Relaxed structures from a DFT study of an O vacancy near the interface of amorphous La2O3 on amorphous SiO2

They can include metastable forms and reference structures, such as a clean host or a free molecule. Learned potentials proposed many of the starting structures, and made any amorphous part.

A periodic cell (La36O123Si35, charge +2), relaxed in HSE06:
194
Lattice="11 0 0 0 11 0 0 0 26.0342" pbc="T T T"
Si 1.382 3.903 0.071
La 4.813 10.716 0.095
O 4.787 6.149 0.156
O 0.895 8.189 0.348
La 1.225 0.834 0.428
O 7.303 10.715 0.494
O 9.88 0.312 0.808
O 0.136 3.211 0.837
O 2.777 3.443 0.829
La 8.707 2.978 0.851
La 10.277 6.43 0.968
O 2.959 10.488 1.055
O 6.119 3.363 1.55
La 2.743 7.041 1.47
O 8.815 4.904 2.259
O 5.336 10.684 2.393
O 9.376 8.146 2.533
O 0.876 6.17 2.639
La 7.231 9.091 2.641
O 1.202 0.878 2.825
O 8.553 2.001 2.877
La 6.491 5.395 2.876
O 4.095 5.694 2.938
La 10.066 0.052 3.327
O 2.921 8.346 3.343
La 2.691 3.839 3.392
La 6.275 1.633 3.488
La 3.075 10.668 3.479
O 3.973 2.143 4.042
O 6.344 7.523 4.058
La 9.547 3.844 4.334
La 10.989 7.494 4.294
O 7.908 10.215 4.454
O 6.901 4.079 4.57
O 0.299 9.739 4.831
O 0.938 3.644 4.925
La 3.962 7.125 4.977
O 10.088 1.604 5.074
O 3.538 4.868 5.607
O 9.881 5.786 5.657
O 6.343 1.504 5.761
La 1.19 1.522 5.898
O 1.732 7.301 6.022
O 2.933 10.731 5.979
La 7.307 8.517 6.205
La 5.324 3.524 6.279
La 8.441 0.953 6.535
La 1.419 5.108 6.816
O 5.147 8.164 6.896
La 1.306 9.398 7.012
O 8.715 3.076 7.573
O 7.282 10.292 7.678
O 10.561 10.994 7.653
O 1.421 2.774 7.793
La 8.751 5.578 7.829
La 4.777 10.549 7.754
O 8.732 7.879 7.888
O 6.252 4.914 8.07
O 4.962 2.021 8.308
O 10.888 5.259 8.637
O 2.729 9.927 8.677
O 2.881 5.401 8.835
La 4.786 6.798 9.086
La 9.308 9.755 9.202
La 6.994 2.897 9.273
La 10.513 2.891 9.286
La 3.125 2.944 9.426
O 5.108 9.154 9.823
O 8.861 1.339 10.025
O 8.56 4.464 10.131
La 1.158 6.108 10.469
O 0.055 8.529 10.522
O 1.139 3.703 10.774
O 2.617 1.232 10.946
La 2.841 9.836 10.903
O 6.116 6.577 11.098
O 3.185 7.26 11.111
O 8.467 9.816 11.43
O 4.155 3.803 11.533
O 6.507 2.394 11.574
La 6.351 8.853 11.679
La 8.002 5.331 12.113
La 8.513 1.135 12.224
Si 5.371 3.167 12.417
O 4.831 10.528 12.447
La 1.987 2.605 12.611
O 10.694 6.262 12.655
La 10.261 8.737 12.664
La 4.245 6.091 12.777
O 0.008 1.473 13.009
O 1.539 9.686 13.08
O 8.844 3.369 13.217
O 5.996 4.441 13.18
O 1.975 5.067 13.233
O 8.184 7.545 13.328
O 4.599 2.083 13.399
Si 4.721 0.477 13.719
Si 0.59 5.624 13.845
O 5.686 7.675 13.867
O 9.502 10.697 13.993
Si 10.592 0.79 14.427
O 3.316 0.208 14.487
Si 2.032 10.202 14.511
O 6.076 0.33 14.636
Si 7.138 7.714 14.56
Si 9.464 3.493 14.689
O 10.775 4.47 14.66
O 0.949 6.822 14.943
O 0.857 0.106 15.211
O 9.926 2.043 15.283
O 7.378 9.131 15.32
O 3.54 6.394 15.431
O 2.487 8.911 15.397
O 8.298 4.118 15.65
O 7.438 6.602 15.707
Si 2.224 7.373 15.758
Si 6.728 10.484 15.857
O 5.669 4.785 16.177
Si 7.268 5.144 16.345
O 7.867 0.337 16.631
Si 4.263 5.444 16.585
O 3.149 4.32 16.933
O 5.528 10.16 16.898
O 2.09 7.331 17.38
O 1.061 2.838 17.704
Si 8.382 1.126 17.92
O 7.639 5.139 17.942
O 4.492 6.411 17.867
O 9.99 1.288 18.061
O 7.66 2.558 18.059
Si 2.432 3.553 18.149
Si 3.343 7.42 18.411
Si 5.189 9.867 18.43
O 3.919 8.905 18.55
O 3.472 2.429 18.645
Si 10.82 2.53 18.687
O 9.84 3.812 18.797
Si 8.218 3.895 18.791
O 4.838 0.249 19.194
O 6.51 9.193 19.155
O 8.005 0.336 19.277
O 1.966 4.548 19.355
Si 3.81 1.333 19.765
O 2.868 6.941 19.859
Si 7.481 10.087 20.076
O 0.372 2.168 20.193
O 2.455 0.567 20.256
O 7.745 3.9 20.331
Si 2.496 5.524 20.52
O 8.883 9.337 20.623
O 4.432 2.152 21.017
Si 1.183 1.107 21.091
O 3.794 4.796 21.125
Si 10.376 9.492 21.069
O 0.203 8.192 21.279
O 6.601 10.564 21.32
O 0.097 10.852 21.264
O 1.438 5.935 21.703
Si 4.46 3.534 21.856
Si 7.53 3.688 21.9
O 5.963 3.916 22.226
O 2.756 8.148 22.234
Si 1.292 7.438 22.297
O 1.707 1.62 22.517
O 7.924 2.212 22.469
O 8.389 4.77 22.729
Si 6.21 10.223 22.82
O 4.723 9.666 23.083
O 3.657 3.311 23.25
O 7.34 9.175 23.277
Si 3.798 8.382 23.433
O 6.258 0.553 23.72
O 4.811 7.145 23.682
Si 2.534 2.233 23.797
O 0.75 7.706 23.774
Si 7.504 1.613 23.927
O 8.63 7.037 23.992
Si 8.247 5.456 24.178
O 8.754 0.771 24.539
Si 7.934 8.369 24.527
O 6.629 5.477 24.565
O 1.429 3.046 24.657
O 0.889 10.283 24.681
O 3.361 1.313 24.826
O 3.001 8.636 24.823
O 6.981 2.679 24.977
Si 5.66 6.703 24.994
Si 1.279 8.786 24.958
O 9.027 9.212 25.331
O 9.091 4.898 25.38
O 6.624 7.965 25.473
La 4.928 3.683 25.806
Si 8.757 10.759 25.852
O 1.327 5.48 25.963

A periodic cell (La36O123Si35, charge +1, net moment 1 μB), relaxed in HSE06:
194
Lattice="11 0 0 0 11 0 0 0 26.0342" pbc="T T T"
La 4.806 10.695 0.048
Si 1.384 3.894 0.071
O 4.823 6.134 0.204
La 1.235 0.841 0.421
O 0.898 8.172 0.38
O 7.302 10.769 0.507
O 9.883 0.334 0.817
La 8.699 2.956 0.824
O 2.781 3.448 0.836
O 0.138 3.22 0.856
La 10.28 6.406 0.936
O 2.975 10.519 1.065
O 6.104 3.34 1.538
La 2.739 7.009 1.454
O 8.797 4.9 2.229
O 5.341 10.643 2.398
O 9.393 8.136 2.533
O 0.868 6.125 2.626
La 7.242 9.077 2.603
La 6.475 5.379 2.841
O 1.217 0.888 2.856
O 8.556 2.004 2.874
O 4.084 5.684 2.953
La 10.069 0.056 3.318
O 2.859 8.32 3.343
La 2.69 3.819 3.376
La 6.278 1.607 3.456
La 3.083 10.648 3.467
O 6.338 7.521 4.029
O 3.989 2.145 4.051
La 9.553 3.853 4.295
La 0.024 7.499 4.26
O 7.913 10.211 4.428
O 6.911 4.09 4.56
O 0.3 9.747 4.834
O 0.944 3.639 4.914
La 3.96 7.115 4.964
O 10.089 1.611 5.066
O 3.537 4.867 5.614
O 9.902 5.781 5.641
O 6.349 1.496 5.737
La 1.194 1.517 5.872
O 1.739 7.3 6.027
O 2.939 10.723 5.976
La 5.329 3.514 6.249
La 7.31 8.516 6.169
La 8.44 0.956 6.519
La 1.414 5.104 6.801
O 5.155 8.164 6.878
La 1.304 9.396 7.008
O 8.708 3.072 7.572
O 7.284 10.287 7.656
La 4.78 10.541 7.739
O 10.553 10.987 7.652
O 1.419 2.766 7.78
La 8.754 5.575 7.808
O 8.726 7.873 7.863
O 6.251 4.915 8.06
O 4.965 2.018 8.291
O 10.885 5.253 8.627
O 2.734 9.918 8.672
O 2.88 5.4 8.834
La 4.79 6.793 9.078
La 9.296 9.747 9.185
La 6.99 2.906 9.266
La 10.512 2.886 9.275
La 3.126 2.944 9.409
O 5.116 9.15 9.812
O 8.856 1.343 10.021
O 8.557 4.472 10.124
La 1.16 6.104 10.462
O 0.041 8.512 10.503
O 1.139 3.697 10.76
O 2.622 1.231 10.932
La 2.858 9.838 10.897
O 6.118 6.575 11.088
O 3.187 7.261 11.109
O 8.466 9.816 11.416
O 4.152 3.804 11.52
O 6.503 2.394 11.564
La 6.356 8.848 11.677
La 8.004 5.335 12.111
La 8.508 1.134 12.22
Si 5.367 3.168 12.405
O 4.846 10.536 12.432
La 1.988 2.603 12.6
O 10.692 6.264 12.649
La 10.261 8.736 12.652
La 4.242 6.093 12.784
O 0.01 1.47 12.988
O 1.544 9.684 13.059
O 8.845 3.368 13.202
O 5.992 4.443 13.167
O 1.971 5.067 13.213
O 8.179 7.558 13.319
O 4.596 2.084 13.387
Si 4.733 0.478 13.712
Si 0.591 5.625 13.838
O 5.686 7.682 13.852
O 9.509 10.693 13.971
Si 10.596 0.789 14.411
O 3.324 0.199 14.467
Si 2.038 10.194 14.496
O 6.089 0.34 14.623
O 10.775 4.466 14.643
Si 7.135 7.727 14.558
Si 9.46 3.493 14.679
O 0.953 6.816 14.937
O 0.865 0.105 15.187
O 9.928 2.04 15.26
O 7.368 9.144 15.313
O 3.539 6.382 15.422
O 2.489 8.9 15.372
O 8.293 4.127 15.626
O 7.433 6.602 15.687
Si 2.228 7.366 15.761
Si 6.733 10.503 15.867
O 5.666 4.786 16.172
Si 7.266 5.147 16.341
O 7.876 0.354 16.629
Si 4.258 5.44 16.594
O 3.144 4.32 16.942
O 5.522 10.196 16.89
O 2.101 7.329 17.376
O 1.04 2.861 17.717
O 7.65 5.151 17.929
O 4.497 6.422 17.857
Si 8.361 1.131 17.951
O 7.655 2.581 18.039
O 9.968 1.302 18.084
Si 2.412 3.57 18.171
Si 3.353 7.438 18.415
Si 5.2 9.89 18.433
O 3.926 8.922 18.517
O 3.452 2.452 18.674
Si 10.815 2.527 18.724
O 9.831 3.815 18.831
Si 8.214 3.904 18.792
O 6.512 9.199 19.127
O 4.824 0.27 19.184
O 7.906 0.373 19.287
O 1.956 4.595 19.35
Si 3.789 1.336 19.782
O 2.908 6.959 19.868
Si 7.526 10.046 20.074
O 0.401 2.184 20.207
O 2.456 0.563 20.274
O 7.705 3.923 20.323
Si 2.487 5.556 20.532
O 8.897 9.334 20.557
O 4.435 2.157 21.029
Si 1.143 1.045 21.102
O 3.777 4.798 21.13
O 0.215 8.255 21.311
O 6.574 10.492 21.31
O 0.074 10.858 21.267
Si 10.202 9.517 21.551
O 1.443 5.97 21.712
Si 4.446 3.541 21.857
Si 7.511 3.712 21.893
O 5.947 3.931 22.244
Si 1.26 7.494 22.281
O 2.773 8.146 22.276
O 1.72 1.607 22.519
O 7.923 2.241 22.464
O 8.369 4.803 22.716
Si 6.211 10.193 22.814
O 4.722 9.669 23.164
O 3.652 3.318 23.264
O 7.302 9.124 23.311
Si 3.8 8.367 23.473
O 6.289 0.535 23.705
O 4.831 7.142 23.737
Si 2.533 2.219 23.783
O 0.79 7.691 23.814
Si 7.507 1.618 23.908
O 8.674 7.028 24.077
Si 8.265 5.447 24.184
O 8.766 0.815 24.558
O 6.655 5.476 24.603
Si 7.955 8.369 24.552
O 1.431 3.014 24.677
O 0.925 10.276 24.745
O 3.381 1.322 24.83
O 3.023 8.618 24.883
O 6.962 2.674 24.963
Si 5.689 6.703 25.039
Si 1.292 8.764 24.983
O 9.123 4.838 25.353
O 9.02 9.24 25.364
O 6.66 7.955 25.533
La 4.925 3.665 25.767
Si 8.755 10.79 25.857
O 1.335 5.47 25.952

A periodic cell (La36O123Si35), relaxed in HSE06:
194
Lattice="11 0 0 0 11 0 0 0 26.0342" pbc="T T T"
O 4.715 5.807 0.024
La 4.989 10.511 0.043
Si 1.4 3.945 0.123
O 5.72 8.192 0.239
O 1.046 8.278 0.359
La 1.398 0.916 0.499
O 7.545 10.642 0.472
La 8.786 3.094 0.732
O 10.066 0.363 0.775
O 2.764 3.377 0.869
La 10.397 6.539 0.889
O 0.157 3.358 0.971
O 3.111 10.583 1.092
La 2.897 7.098 1.407
O 6.132 3.331 1.532
O 8.839 5.005 2.176
O 5.502 10.7 2.371
O 9.491 8.263 2.473
La 7.257 9.032 2.476
O 0.966 6.265 2.604
O 8.65 2.06 2.764
La 6.504 5.378 2.759
O 4.137 5.727 2.931
O 1.322 0.903 2.985
La 10.087 0.028 3.247
La 2.759 3.869 3.346
O 3.059 8.4 3.324
La 6.408 1.653 3.387
La 3.27 10.693 3.452
O 6.413 7.5 4.03
O 4.079 2.222 4.086
La 9.607 3.866 4.194
La 0.009 7.506 4.251
O 7.966 10.231 4.37
O 6.957 4.075 4.49
O 0.976 3.685 4.836
La 4.013 7.13 4.949
O 0.24 9.737 4.861
O 10.113 1.629 5.008
O 3.56 4.882 5.593
O 9.918 5.765 5.614
La 1.253 1.528 5.699
O 6.41 1.494 5.697
O 1.751 7.317 5.996
O 2.966 10.729 5.971
La 7.355 8.524 6.081
La 5.346 3.471 6.165
La 8.482 0.925 6.453
La 1.432 5.106 6.749
O 5.204 8.166 6.859
La 1.3 9.418 6.976
O 8.72 3.042 7.564
O 7.309 10.279 7.632
O 1.463 2.744 7.684
La 4.808 10.496 7.732
O 10.545 10.998 7.697
La 8.765 5.554 7.761
O 8.755 7.854 7.798
O 6.255 4.905 8.043
O 4.98 1.991 8.258
O 10.889 5.199 8.579
O 2.764 9.815 8.652
O 2.882 5.379 8.817
La 4.805 6.76 9.045
La 10.543 2.789 9.155
La 6.999 2.897 9.224
La 9.262 9.722 9.152
La 3.134 2.913 9.339
O 5.137 9.103 9.812
O 8.874 1.322 10.008
O 8.53 4.473 10.119
La 1.136 6.045 10.422
O 0.021 8.458 10.497
O 1.124 3.64 10.698
O 2.604 1.177 10.858
La 2.83 9.771 10.867
O 6.095 6.541 11.099
O 3.164 7.218 11.113
O 8.436 9.779 11.398
O 6.484 2.346 11.531
O 4.129 3.752 11.494
La 6.332 8.81 11.695
La 7.991 5.301 12.099
La 8.509 1.116 12.18
Si 5.347 3.116 12.376
O 4.785 10.472 12.438
La 1.968 2.543 12.525
O 10.636 6.209 12.627
La 10.226 8.695 12.625
La 4.217 6.04 12.765
O 0.002 1.421 12.994
O 1.494 9.642 13.033
O 5.965 4.387 13.149
O 8.799 3.33 13.225
O 1.914 5.002 13.193
O 4.574 2.029 13.358
O 8.143 7.552 13.361
Si 4.668 0.427 13.706
Si 0.539 5.576 13.816
O 5.645 7.629 13.881
O 9.455 10.666 13.953
O 3.238 0.186 14.439
Si 10.558 0.741 14.407
Si 1.986 10.141 14.471
Si 7.089 7.689 14.595
O 5.977 0.259 14.665
Si 9.419 3.451 14.699
O 10.709 4.456 14.661
O 0.917 6.783 14.897
O 0.798 0.009 15.192
O 9.921 2.004 15.259
O 2.49 8.839 15.316
O 3.478 6.283 15.425
O 7.285 9.094 15.399
O 8.248 4.048 15.676
O 7.394 6.536 15.702
Si 2.194 7.314 15.727
Si 6.673 10.484 15.913
O 5.615 4.726 16.198
Si 7.218 5.086 16.367
O 7.823 0.425 16.557
Si 4.208 5.383 16.623
O 5.545 10.234 17.04
O 3.114 4.27 17.051
O 2.052 7.311 17.341
O 0.932 2.903 17.791
O 4.454 6.417 17.843
Si 8.293 1.116 17.933
O 7.579 5.101 17.96
O 9.891 1.325 18.054
O 7.546 2.531 18.189
Si 2.341 3.521 18.259
Si 3.297 7.425 18.389
O 3.866 8.908 18.503
Si 5.152 9.863 18.552
O 3.305 2.322 18.73
Si 10.713 2.511 18.784
Si 8.098 3.886 18.898
O 9.715 3.778 18.967
O 7.899 0.197 19.173
O 6.41 9.117 19.296
O 4.729 0.2 19.356
O 1.922 4.527 19.468
O 2.825 6.946 19.83
Si 3.66 1.267 19.897
Si 7.553 9.961 20.097
O 0.273 2.071 20.246
O 2.334 0.485 20.412
O 7.549 4.027 20.411
O 8.933 9.231 20.533
Si 2.503 5.556 20.568
O 4.307 2.163 21.089
O 3.863 4.853 21.079
Si 1.005 0.988 21.216
O 0.318 8.274 21.309
O 6.785 10.554 21.388
O 10.919 10.825 21.505
Si 10.164 9.386 21.63
O 1.523 5.993 21.791
Si 4.36 3.563 21.894
Si 7.418 3.822 22.002
Si 1.385 7.549 22.293
O 2.916 8.147 22.26
O 5.847 3.853 22.407
O 7.984 2.374 22.498
O 1.58 1.647 22.578
O 8.133 5.007 22.804
Si 6.382 10.199 22.88
O 4.865 9.701 23.112
O 3.443 3.444 23.222
O 7.412 9.107 23.444
Si 3.945 8.405 23.463
Si 9.016 8.774 23.621
O 6.422 0.565 23.752
Si 2.44 2.271 23.804
O 4.954 7.208 23.824
O 9.134 7.174 23.762
O 0.898 7.854 23.802
Si 7.594 1.705 23.931
Si 8.414 5.784 24.198
O 8.88 0.955 24.579
O 3.399 1.425 24.785
O 1.351 3.033 24.75
O 3.133 8.734 24.839
O 1.094 10.425 24.75
O 7.035 2.78 24.959
O 7.032 6.169 24.982
Si 1.437 8.91 24.978
O 9.413 9.395 25.068
O 9.311 5.021 25.259
Si 5.622 6.902 25.299
La 4.885 3.53 25.727
Si 8.968 10.801 25.785
O 1.45 5.517 25.98

A periodic cell (La72O247Si70, charge +2), relaxed in HSE06:
389
Lattice="11 11 0 -11 11 0 0 0 26.0342" pbc="T T T"
O 4.567 16.816 0.001
Si 1.393 3.931 0.061
O 4.804 6.155 0.142
La -6.156 10.501 0.099
La 4.847 10.688 0.058
Si 1.358 14.868 0.07
O -5.381 8.179 0.218
O 1.008 8.248 0.348
O 0.883 19.14 0.286
La -9.721 11.849 0.399
O 7.333 10.772 0.457
La 1.266 11.873 0.514
O -3.629 10.785 0.62
La -2.239 3.074 0.801
O 0.163 3.219 0.831
O 2.79 3.467 0.818
O 9.918 11.339 0.804
La -2.329 13.944 0.827
O 2.72 14.338 0.848
La -0.697 6.562 0.915
O -1.065 11.372 0.854
O 0.092 14.259 0.876
La -0.689 17.367 0.941
O -8.076 10.436 1.069
O 3.033 10.556 1.093
La 2.789 18.055 1.378
La 2.773 7.035 1.475
O -4.878 14.35 1.543
O 6.091 14.341 1.542
O -2.165 4.969 2.236
O -2.211 15.91 2.225
O -5.705 10.628 2.444
O 5.419 10.667 2.38
O -1.606 8.241 2.526
La -3.844 9.031 2.515
O -1.537 19.142 2.523
O 0.872 6.241 2.617
La 7.319 9.078 2.61
O 0.924 17.117 2.588
La -4.52 5.39 2.784
O -9.743 11.984 2.837
O 8.607 13.054 2.841
O -2.457 13.017 2.882
La -4.508 16.364 2.881
O 4.108 16.738 2.902
O 4.099 5.686 2.957
O 1.237 11.829 2.955
O 2.977 8.373 3.339
La -0.989 11.012 3.325
La 10.112 11.112 3.297
La 2.732 14.871 3.349
La 2.7 3.823 3.363
O -8.23 8.289 3.357
La 6.331 12.661 3.406
La -7.98 10.61 3.468
La 3.193 10.675 3.479
La -4.711 12.543 3.476
O 6.378 7.538 4.022
O -4.651 7.498 4.052
O -6.976 13.22 4.106
O 4.027 13.184 4.072
La 0.165 18.556 4.2
La -1.467 3.863 4.303
La -0.063 7.484 4.299
La -1.405 14.876 4.265
O 8.004 10.199 4.435
O -3.166 10.262 4.368
O -4.095 4.095 4.506
O -4.043 15.116 4.62
O 0.473 20.839 4.743
O 0.942 3.681 4.903
La -7.006 7.125 4.943
O 0.12 9.695 4.935
O 0.979 14.658 4.857
La 3.96 7.13 4.977
O -0.888 1.626 5.071
O -0.9 12.631 5.051
O 3.532 4.891 5.63
O 3.56 15.896 5.573
O -1.004 16.786 5.632
O -1.149 5.785 5.659
O 6.413 12.523 5.689
La 1.236 1.557 5.834
O -4.669 12.475 5.769
La 1.224 12.527 5.779
O 1.716 7.316 6.012
O 2.911 10.7 5.97
O -8.005 10.769 5.985
O 1.778 18.328 6.042
La -3.671 8.548 6.12
La 7.323 8.507 6.161
La -5.684 14.503 6.233
La 5.332 14.497 6.202
La 8.463 11.945 6.521
La -2.547 11.97 6.491
La 1.421 5.124 6.803
La 1.411 16.116 6.76
O -5.814 8.181 6.865
O 5.163 8.159 6.881
La 1.262 9.407 7.018
La 1.347 20.432 6.992
O -2.285 3.086 7.566
O 7.278 10.279 7.641
O 10.539 10.905 7.622
O -2.284 14.058 7.578
O -3.686 10.309 7.657
La -6.186 10.576 7.709
O -0.446 11.072 7.72
O 1.46 13.767 7.716
O 1.417 2.771 7.772
La -2.258 5.602 7.814
O -2.247 7.901 7.832
La 4.776 10.499 7.763
La -2.228 16.548 7.776
O -2.311 18.838 7.875
O -4.75 4.914 8.053
O -4.757 15.913 8.074
O -6.038 13.024 8.301
O 4.977 13.003 8.259
O -0.116 5.274 8.632
O -0.108 16.213 8.595
O 2.739 9.843 8.671
O -8.238 9.941 8.665
O 2.882 5.41 8.841
O 2.884 16.396 8.817
La -6.209 6.799 9.048
La 4.811 6.778 9.076
La 9.282 9.706 9.172
La -1.724 9.779 9.179
La -0.458 13.807 9.197
La 6.986 13.909 9.238
La -0.491 2.916 9.269
La -4.003 13.914 9.265
La 3.135 13.941 9.363
La -7.871 13.95 9.405
O -5.867 9.146 9.817
O 5.131 9.139 9.815
O -2.137 12.339 10.036
O 8.87 12.343 9.994
O -2.44 4.466 10.133
O -2.453 15.486 10.116
La 1.146 17.074 10.425
La 1.166 6.115 10.465
O 0.081 8.532 10.524
O -0.001 19.465 10.488
O 1.133 14.669 10.717
O 1.145 3.704 10.762
La -8.1 9.843 10.879
La 2.813 9.806 10.895
O -8.357 12.236 10.931
O 2.606 12.209 10.883
O -4.88 6.562 11.076
O 6.113 6.579 11.116
O 3.188 7.258 11.137
O 3.184 18.254 11.085
O -2.532 9.808 11.42
O 8.455 9.812 11.415
O 6.499 13.365 11.544
O -6.845 14.805 11.535
O 4.153 14.781 11.49
O -4.489 13.404 11.567
La -4.635 8.833 11.676
La 6.343 8.849 11.692
La -3.003 5.325 12.11
La -2.982 16.331 12.1
La -2.488 12.139 12.222
La 8.523 12.132 12.183
O -6.131 10.536 12.43
O 4.792 10.502 12.449
Si 5.363 14.143 12.381
Si -5.623 14.172 12.414
La 1.977 13.58 12.55
La 2.001 2.601 12.593
O -0.331 17.234 12.629
La -0.74 19.721 12.632
O -0.304 6.265 12.654
La -0.743 8.738 12.655
La 4.236 17.072 12.737
La 4.252 6.092 12.796
O 0.015 1.469 12.97
O -9.452 9.68 13.029
O 0.011 12.457 13.019
O 1.525 9.683 13.081
O 5.985 15.417 13.148
O -2.178 3.362 13.225
O 1.964 5.049 13.248
O -2.156 14.364 13.216
O -5 15.444 13.18
O 1.961 16.049 13.179
O -2.825 7.552 13.333
O -2.809 18.561 13.347
O -6.384 13.081 13.398
O 4.581 13.066 13.364
Si -6.256 11.474 13.711
Si 4.693 11.465 13.711
O -5.324 7.646 13.85
Si 0.583 16.605 13.81
Si 0.581 5.621 13.851
O 5.697 7.685 13.896
O -1.515 10.692 13.991
O 9.509 10.693 13.957
Si -0.397 0.783 14.388
O -7.674 11.193 14.45
Si -0.421 11.78 14.437
Si -8.957 10.186 14.463
Si 2.015 10.193 14.516
O 3.289 11.214 14.486
Si -3.881 7.693 14.564
Si 7.152 7.737 14.585
O -4.913 11.317 14.639
O 6.04 11.32 14.634
O -0.216 15.456 14.646
Si -1.55 3.479 14.694
O -0.265 4.489 14.667
Si -1.535 14.49 14.688
O 0.95 17.814 14.893
O 0.947 6.814 14.951
O -10.132 11.088 15.167
O 0.834 11.079 15.223
O -1.044 2.032 15.253
O -8.498 8.887 15.335
O 7.392 9.164 15.339
O -1.082 13.038 15.285
O 3.534 6.375 15.432
O 2.491 8.899 15.386
O -3.673 9.095 15.358
O 3.527 17.353 15.4
O -2.692 15.144 15.639
O -2.72 4.052 15.69
O -3.575 6.542 15.673
O -3.543 17.63 15.737
Si 2.226 18.355 15.716
Si 2.224 7.364 15.765
Si -4.283 10.476 15.883
Si 6.725 10.517 15.866
O 5.643 15.739 16.162
O -5.314 15.806 16.186
Si -3.759 5.101 16.348
Si -3.713 16.162 16.359
Si 4.284 5.47 16.607
O -3.13 11.312 16.65
O 7.835 11.452 16.595
Si 4.231 16.395 16.563
O -5.502 10.214 16.916
O 5.563 10.176 16.938
O 3.11 15.275 16.896
O 3.187 4.352 17.017
O 2.082 18.332 17.333
O 2.103 7.327 17.385
O 1.013 2.973 17.738
O 1.043 13.774 17.705
O 4.535 6.486 17.842
O 4.456 17.362 17.843
O -3.419 5.122 17.949
Si 8.369 12.164 17.926
O -1.031 1.395 18.014
Si -2.661 12.094 17.973
O -3.345 13.556 18.042
O -3.334 16.136 17.951
O -1.053 12.244 18.122
Si 2.407 14.511 18.132
Si 2.434 3.572 18.206
O 7.599 13.547 18.236
Si 3.357 7.452 18.414
Si -5.797 9.849 18.449
Si 3.33 18.403 18.378
O -7.069 8.873 18.515
O 3.899 8.951 18.544
Si 5.19 9.886 18.464
O -7.591 13.357 18.621
O 3.481 13.425 18.639
Si -0.219 2.608 18.714
Si -0.186 13.474 18.72
O -1.15 14.778 18.805
Si -2.77 14.873 18.792
Si -2.856 3.936 18.89
O -1.232 3.855 18.905
O -4.477 9.144 19.105
O 6.479 9.172 19.214
O 8.109 11.213 19.2
O 4.876 11.276 19.224
O -6.191 11.194 19.265
O -3.16 11.352 19.31
O 1.948 15.534 19.316
O 2.028 4.527 19.458
Si -7.223 12.299 19.775
Si 3.81 12.342 19.781
O 2.821 17.931 19.815
O 2.933 6.941 19.859
Si -3.397 9.944 20.021
Si 7.518 10.05 20.073
O 0.345 2.174 20.192
O 0.405 13.154 20.206
O -1.951 9.249 20.265
O -8.584 11.55 20.28
O 2.482 11.558 20.257
O -3.251 14.881 20.331
O -3.358 4.072 20.417
Si 2.47 16.51 20.482
Si 2.576 5.551 20.58
O 8.897 9.268 20.631
O -6.599 13.164 20.992
O 4.44 13.18 21.02
O 3.903 4.838 21.146
Si 1.152 12.004 21.081
Si -9.853 12.114 21.1
O 3.783 15.808 21.088
Si -0.607 20.476 21.054
O 0.301 8.196 21.241
O 0.111 10.789 21.172
O 0.277 19.208 21.197
Si -0.734 9.434 21.34
O 6.711 10.634 21.321
O 0.047 21.867 21.273
O -4.168 10.213 21.407
O 1.408 16.913 21.665
O 1.567 5.979 21.781
Si -6.513 14.525 21.857
Si 4.394 14.55 21.873
Si -3.437 14.664 21.904
Si -3.552 3.851 21.998
O 2.853 8.226 22.215
O 2.802 19.062 22.216
Si 1.361 7.532 22.267
O -5.005 14.841 22.252
Si 1.313 18.424 22.255
O 5.87 14.928 22.36
O 1.691 12.534 22.518
O -9.332 12.64 22.518
O -3.009 13.206 22.483
O 7.985 13.391 22.499
O -2.608 15.794 22.704
O -2.84 5.01 22.84
O -1.435 9.475 22.784
Si 6.295 10.3 22.817
Si -4.721 10.056 22.881
O -6.281 9.652 23.016
O 4.814 9.734 23.076
O -7.343 14.304 23.235
O 3.52 14.333 23.219
O 7.395 9.226 23.291
Si -7.185 8.371 23.43
Si 3.884 8.444 23.412
O 4.881 7.192 23.668
O -3.84 8.967 23.68
O -4.665 11.471 23.659
O 6.337 11.646 23.693
O 0.715 18.741 23.701
O -6.171 7.187 23.809
O 0.905 7.804 23.787
Si -8.473 13.238 23.787
Si 2.483 13.177 23.784
O -1.954 7.147 23.949
Si -2.25 8.713 23.923
Si -3.484 12.578 23.913
Si 7.57 12.718 23.925
O -2.35 18.052 24.007
Si -2.738 16.463 24.162
Si -2.682 5.731 24.277
Si 7.966 8.395 24.537
O 8.808 11.853 24.535
O 1.442 3.083 24.646
O -2.233 11.818 24.62
O -4.35 16.486 24.562
O -10.188 10.296 24.688
O 1.374 13.945 24.693
O -8.06 8.693 24.76
O 3.138 8.729 24.833
O 1.034 10.378 24.757
O -7.672 12.294 24.807
O 3.419 12.341 24.805
O -4.065 13.646 24.938
Si 1.239 19.798 24.913
O -4.123 6.076 24.973
Si 5.688 6.717 24.993
Si 1.41 8.868 24.967
O 7.041 13.782 24.975
Si -5.498 6.891 25.282
O 9.052 9.253 25.331
O -1.895 15.869 25.346
O -1.807 4.983 25.36
O -1.862 9.28 25.384
O 6.658 7.98 25.483
La 4.869 14.573 25.738
Si 8.797 10.812 25.833
La -6.062 14.646 25.783
Si -2.203 10.792 25.92
O 1.358 16.439 25.918
O 1.341 5.51 25.976
